Simulation summary

The reaction As-Se + NH3 → As-NH2 + H-Se of one molecule with one As-Se bond in amorphous As2Se3 (at one 2.42 Å bond picked as typical, with the attacked As bonded to 3 Se, and the leaving Se to 2 As at an angle of 100° to the bond, in the product) was studied in r2SCAN+rVV10 (remark: a learned potential made the glass), where its d(As–Se) between the attacked and leaving atoms equals 3.42 angstrom, its r(As_attacked–N_molecule) equals 1.86 angstrom, its distance between the N of the molecule and the transferred H equals 4.39 angstrom and its leaving Se–transferred H separation equals 1.50 angstrom.